First-principles data

formula; case; functional; remark; d(H–H) at the TS (bond formed) [Å]; transition-state interatomic distance of the Si–H bond broken in the reaction, smaller of two values [Å]; transition-state interatomic distance of the Si–H bond broken in the reaction, larger of two values [Å]; lower bound on the imaginary mode frequency at the first-order saddle point [cm^-1]
otherwise clean Si(001)-2×1 under +3.0% in-plane strain; reaction H* + H* → H2(g) (recombinative desorption) at neighbouring atoms of two dimers in one row (Si-H and Si-H), 2.51 nm² surface cell; r²SCAN+rVV10; "a bare dimer is flat rather than buckled in some state; on this stretched face a flat dimer may be lower"; 0.84; 2.13; 2.14; 260